{"compound": "tetragonal Ca5Pb4Al", "space_group": "P4/mmm", "system": "at 0.5 GPa", "method": "LDA", "electronic DOS in a window of about ±0.2 eV centered on the Fermi energy [states/eV per atom]": 0.367}
{"compound": "tetragonal CoPt4Ni3", "space_group": "I4/mmm", "method": "r2SCAN", "electronic DOS in a window of about ±0.2 eV centered on the Fermi energy [states/eV per atom]": 0.975, "spin polarisation near the Fermi level [%]": -61.95, "maximum spin magnetic moment on a single atom [μ_B]": 2.205}
{"compound": "orthorhombic Ta6V2Pd", "space_group": "Immm", "system": "+1.5% uniaxial strain along [010]", "method": "r2SCAN", "electronic DOS in a window of about ±0.2 eV centered on the Fermi energy [states/eV per atom]": 0.867, "E(ε) − E(0) [meV atom⁻¹]": 2.452, "σ_uniaxial (tensile > 0) [GPa]": 2.944}
{"compound": "Ti4N3O", "space_group": "Cmmm", "method": "BLYP", "electronic DOS in a window of about ±0.2 eV centered on the Fermi energy [states/eV per atom]": 0.398}